Calculated properties

Task: estimate the DD-r²SCAN result for Sc substituting for Al (ScAl) in sapphire (aluminum oxide) (ground-state configuration in each charge state) (remark: not checked against measurements).
Answer: lowest principal value of the elastic dipole (positive if it expands the crystal) (charge 0) 11.4 eV, middle principal value of the elastic dipole (positive if it expands the crystal) (charge 0) 14.7 eV and highest principal value of the elastic dipole (positive if it expands the crystal) (charge 0) 14.7 eV

Q: What does DD-r²SCAN give for O on N's site next to S on N's site in wurtzite AlN (P63mc) (in its lowest form at each charge) (remark: not checked against measurements)?
A: The lowest principal value of the elastic dipole (positive if it expands the crystal) (charge 0) is 17.4 eV, the middle principal value of the elastic dipole (positive if it expands the crystal) (charge 0) is 19.7 eV and the highest principal value of the elastic dipole (positive if it expands the crystal) (charge 0) is 31.8 eV.

Q: What does r2SCAN meta-GGA give for In on Si's site next to Pt on Si's site in diamond cubic Si (Fd-3m) (in its lowest form at each charge)?
A: The lowest principal value of the elastic dipole (positive if it expands the crystal) (charge 0) is 2.1 eV, the middle principal value of the elastic dipole (positive if it expands the crystal) (charge 0) is 4.1 eV and the highest principal value of the elastic dipole (positive if it expands the crystal) (charge 0) is 12.3 eV.

Task: estimate the HSE06 hybrid DFT result for Fe substituting for Y neighboring an Y vacancy defect (FeY–VY) in C-type yttria (most stable configuration on the diffusion path) (remark: a rival form or path lies close; the supercell may bias an open shell's anisotropy; not checked against measurements).
Answer: lowest principal value of the elastic dipole (positive if it expands the crystal) (charge -3, Fermi level at the valence band top) -1.0 eV, middle principal value of the elastic dipole (positive if it expands the crystal) (charge -3, Fermi level at the valence band top) 3.6 eV and highest principal value of the elastic dipole (positive if it expands the crystal) (charge -3, Fermi level at the valence band top) 12.6 eV

Q: What does DD-r²SCAN give for Ga substituting for Si neighboring Mg substituting for Si (GaSi–MgSi) in alpha-quartz silicon dioxide (P3221, no. 154) (ground-state configuration in each charge state) (remark: the pair may not be bound; the supercell may bias an open shell's anisotropy; not checked against measurements)?
A: The lowest principal value of the elastic dipole (positive if it expands the crystal) (charge -2, Fermi level at the valence band top) is 1.8 eV, the middle principal value of the elastic dipole (positive if it expands the crystal) (charge -2, Fermi level at the valence band top) is 4.0 eV and the highest principal value of the elastic dipole (positive if it expands the crystal) (charge -2, Fermi level at the valence band top) is 10.2 eV.

Q: What does DD-r²SCAN give for Ge substituting for In neighboring Zn substituting for In (GeIn–ZnIn) in c-indium(III) oxide (ground-state configuration in each charge state) (remark: not checked against measurements)?
A: The lowest principal value of the elastic dipole (positive if it expands the crystal) (charge 0) is -19.7 eV, the middle principal value of the elastic dipole (positive if it expands the crystal) (charge 0) is -15.6 eV and the highest principal value of the elastic dipole (positive if it expands the crystal) (charge 0) is -14.0 eV.

Q: What does r2SCAN meta-GGA give for vanadium (V, which isn't a vacancy) on Hf's site in HfSiO4 (I41/amd) (in its lowest form at each charge) (remark: the supercell may bias an open shell's anisotropy; not checked against measurements)?
A: The lowest principal value of the elastic dipole (positive if it expands the crystal) (charge 0) is -11.8 eV, the middle principal value of the elastic dipole (positive if it expands the crystal) (charge 0) is -9.8 eV and the highest principal value of the elastic dipole (positive if it expands the crystal) (charge 0) is -9.8 eV.

Q: What does r2SCAN meta-GGA give for Si substituting for In neighboring Zn substituting for Ga (SiIn–ZnGa) in CuAu-I ordered In0.5Ga0.5As (P-4m2, no. 115) (atomically ordered alloy, global-minimum geometry for each charge state q) (remark: not checked against measurements)?
A: The lowest principal value of the elastic dipole (positive if it expands the crystal) (charge 0) is -7.6 eV, the middle principal value of the elastic dipole (positive if it expands the crystal) (charge 0) is -6.1 eV and the highest principal value of the elastic dipole (positive if it expands the crystal) (charge 0) is -5.7 eV.

Q: What does HSE06 hybrid DFT give for Ca on Ga's site next to Li on Ga's site in beta-Ga2O3 (C2/m) (in its lowest form at each charge) (remark: not checked against measurements)?
A: The lowest principal value of the elastic dipole (positive if it expands the crystal) (charge -1, Fermi level at the valence band top) is 2.6 eV, the middle principal value of the elastic dipole (positive if it expands the crystal) (charge -1, Fermi level at the valence band top) is 17.2 eV and the highest principal value of the elastic dipole (positive if it expands the crystal) (charge -1, Fermi level at the valence band top) is 18.7 eV.

Q: What does HSE06 hybrid DFT give for Ge on C's site next to interstitial C in C (Fd-3m) (in its lowest form at each charge) (remark: the spin is unsure)?
A: The lowest principal value of the elastic dipole (positive if it expands the crystal) (charge 0) is 43.5 eV, the middle principal value of the elastic dipole (positive if it expands the crystal) (charge 0) is 48.6 eV and the highest principal value of the elastic dipole (positive if it expands the crystal) (charge 0) is 93.7 eV.

Task: estimate the DD-r²SCAN result for Sb on Al's site in rhombohedral LaAlO3 (R-3c) (in its lowest form at each charge) (remark: rough, as the host's stress is far from linear; not checked against measurements).
Answer: lowest principal value of the elastic dipole (positive if it expands the crystal) (charge 0) 14.6 eV, middle principal value of the elastic dipole (positive if it expands the crystal) (charge 0) 37.8 eV and highest principal value of the elastic dipole (positive if it expands the crystal) (charge 0) 37.8 eV

Q: What does HSE06 hybrid DFT give for Mg substituting for In neighboring a P-on-In antisite (MgIn–PIn) in zincblende indium(III) phosphide (F-43m, no. 216) (ground-state configuration in each charge state)?
A: The lowest principal value of the elastic dipole (positive if it expands the crystal) (charge 0) is -9.5 eV, the middle principal value of the elastic dipole (positive if it expands the crystal) (charge 0) is -8.2 eV and the highest principal value of the elastic dipole (positive if it expands the crystal) (charge 0) is -0.5 eV.

Q: What does RPBE give for a substitutional Nb impurity neighboring a single vacancy (NbAu–VAu) in face-centered cubic gold (most stable configuration on the diffusion path) (remark: the same calculation in PBEsol missed its lab check)?
A: The lowest principal value of the elastic dipole (positive if it expands the crystal) is -5.9 eV, the middle principal value of the elastic dipole (positive if it expands the crystal) is -5.6 eV and the highest principal value of the elastic dipole (positive if it expands the crystal) is -5.6 eV.

Q: What does r2SCAN meta-GGA give for Mg substituting for Ga neighboring Mn substituting for Ga (MgGa–MnGa) in hexagonal gallium(III) nitride (ground-state configuration in each charge state) (remark: not checked against measurements)?
A: The lowest principal value of the elastic dipole (positive if it expands the crystal) (charge +1, Fermi level at the valence band top) is -0.9 eV, the middle principal value of the elastic dipole (positive if it expands the crystal) (charge +1, Fermi level at the valence band top) is 3.6 eV and the highest principal value of the elastic dipole (positive if it expands the crystal) (charge +1, Fermi level at the valence band top) is 3.6 eV.

Task: estimate the DD-r²SCAN result for Al on Zr's site next to F on O's site in HfZrO4 (Pc) (an ordered alloy, in its lowest form at each charge) (remark: not checked against measurements).
Answer: lowest principal value of the elastic dipole (positive if it expands the crystal) (charge 0) -9.0 eV, middle principal value of the elastic dipole (positive if it expands the crystal) (charge 0) -4.3 eV and highest principal value of the elastic dipole (positive if it expands the crystal) (charge 0) 2.6 eV

Q: What does HSE06 hybrid DFT give for an interstitial Mo atom (Mo_{i}) in ZB gallium(III) arsenide (ground-state configuration in each charge state)?
A: The lowest principal value of the elastic dipole (positive if it expands the crystal) (charge +2, Fermi level at the valence band top) is 4.6 eV, the middle principal value of the elastic dipole (positive if it expands the crystal) (charge +2, Fermi level at the valence band top) is 6.1 eV and the highest principal value of the elastic dipole (positive if it expands the crystal) (charge +2, Fermi level at the valence band top) is 6.1 eV.

Task: estimate the r2SCAN meta-GGA result for La on Zr's site next to N on O's site in monoclinic ZrO2 (P21/c) (in its lowest form at each charge) (remark: the supercell may bias an open shell's anisotropy; not checked against measurements).
Answer: lowest principal value of the elastic dipole (positive if it expands the crystal) (charge +1, Fermi level at the valence band top) 13.3 eV, middle principal value of the elastic dipole (positive if it expands the crystal) (charge +1, Fermi level at the valence band top) 21.7 eV and highest principal value of the elastic dipole (positive if it expands the crystal) (charge +1, Fermi level at the valence band top) 27.5 eV

Task: estimate the r2SCAN meta-GGA result for S substituting for N neighboring Si substituting for B (SN–SiB) in boron nitride (F-43m, no. 216) (ground-state configuration in each charge state) (remark: not checked against measurements).
Answer: lowest principal value of the elastic dipole (positive if it expands the crystal) (charge 0) 31.3 eV, middle principal value of the elastic dipole (positive if it expands the crystal) (charge 0) 47.0 eV and highest principal value of the elastic dipole (positive if it expands the crystal) (charge 0) 62.7 eV

Task: estimate the HSE06 hybrid DFT result for an interstitial O atom (O_{i}) in sphalerite-type cadmium telluride (most stable configuration on the diffusion path) (remark: a rival form or path lies close; not checked against measurements).
Answer: lowest principal value of the elastic dipole (positive if it expands the crystal) (charge 0) 2.4 eV, middle principal value of the elastic dipole (positive if it expands the crystal) (charge 0) 2.5 eV and highest principal value of the elastic dipole (positive if it expands the crystal) (charge 0) 6.6 eV

Task: estimate the DFT (PBEsol) result for interstitial Cu in cubic Sc2O3 (Ia-3) (in the lowest form on its migration path) (remark: a rival form or path lies close; the supercell may bias an open shell's anisotropy; not checked against measurements).
Answer: lowest principal value of the elastic dipole (positive if it expands the crystal) (charge +2, Fermi level at the valence band top) 5.9 eV, middle principal value of the elastic dipole (positive if it expands the crystal) (charge +2, Fermi level at the valence band top) 9.9 eV and highest principal value of the elastic dipole (positive if it expands the crystal) (charge +2, Fermi level at the valence band top) 13.1 eV

Task: estimate the r2SCAN meta-GGA result for Be substituting for Al neighboring Be substituting for Al (BeAl–BeAl) in zincblende aluminum arsenide (ground-state configuration in each charge state) (remark: the pair may not be bound; not checked against measurements).
Answer: lowest principal value of the elastic dipole (positive if it expands the crystal) (charge -2, Fermi level at the valence band top) -9.7 eV, middle principal value of the elastic dipole (positive if it expands the crystal) (charge -2, Fermi level at the valence band top) -9.6 eV and highest principal value of the elastic dipole (positive if it expands the crystal) (charge -2, Fermi level at the valence band top) -9.5 eV

Q: What does DD-r²SCAN give for vanadium substituting for Si neighboring a C vacancy defect in 4H-silicon carbide (ground-state configuration in each charge state) (remark: the spin is unsure; not checked against measurements)?
A: The lowest principal value of the elastic dipole (positive if it expands the crystal) (charge 0) is -9.1 eV, the middle principal value of the elastic dipole (positive if it expands the crystal) (charge 0) is -2.0 eV and the highest principal value of the elastic dipole (positive if it expands the crystal) (charge 0) is 9.1 eV.

Task: estimate the HSE06 hybrid DFT result for interstitial N in zinc-blende ZnS (F-43m) (in the lowest form on its migration path) (remark: a rival form or path lies close; not checked against measurements).
Answer: lowest principal value of the elastic dipole (positive if it expands the crystal) (charge -1, Fermi level at the valence band top) 2.3 eV, middle principal value of the elastic dipole (positive if it expands the crystal) (charge -1, Fermi level at the valence band top) 5.1 eV and highest principal value of the elastic dipole (positive if it expands the crystal) (charge -1, Fermi level at the valence band top) 9.4 eV

Task: estimate the r2SCAN meta-GGA result for Si substituting for Hf neighboring Ti substituting for Hf (SiHf–TiHf) in monoclinic hafnia (ground-state configuration in each charge state) (remark: the supercell may bias an open shell's anisotropy; not checked against measurements).
Answer: lowest principal value of the elastic dipole (positive if it expands the crystal) (charge -1, Fermi level at the valence band top) -9.5 eV, middle principal value of the elastic dipole (positive if it expands the crystal) (charge -1, Fermi level at the valence band top) -1.6 eV and highest principal value of the elastic dipole (positive if it expands the crystal) (charge -1, Fermi level at the valence band top) 5.8 eV